K<sub>2</sub>NaBi (space group No. 194), -3% biaxial strain parallel to (0001), zero out-of-plane strain by hybrid DFT (HSE06) (remark: without LO-TO splitting) => top optical phonon 165 cm⁻¹
W8AlC3 (space group P422) by DFT (PBEsol) => computed band gap 0.00 eV